{"formula": "gas-phase reaction Hf(CH3)2Cp2 + HOSiH2OSiH2OH → Hf(OSiH2OSiH2OH)(CH3)2Cp + CpH", "case": "path: direct proton transfer from the second OH; second reactant: a molecular model of a pair of neighbouring silanols; surface modeled: silica", "xc": "ωB97X-D3(BJ)", "singlet TS entropy with respect to the isolated reactants (step 2 of 2, 298 K, 1 bar) [J/(mol K)]": -211.4, "ΔZPVE (TS minus isolated reactants, singlet PES, step 2 of 2) [kJ mol⁻¹]": -3.7}
{"formula": "gas-phase reaction Hf(MeCp)2(CH3)2 + HOSiH2OSiH2OH → Hf(OSiH2OSiH2OH)(MeCp)2(CH3) + CH4", "case": "path: direct proton transfer from the second OH; second reactant: a molecular model of a pair of neighbouring silanols; surface modeled: silica", "xc": "ωB97X-D3(BJ)", "singlet TS entropy with respect to the isolated reactants (step 2 of 2, 298 K, 1 bar) [J/(mol K)]": -210.7, "ΔZPVE (TS minus isolated reactants, singlet PES, step 2 of 2) [kJ mol⁻¹]": 3.9}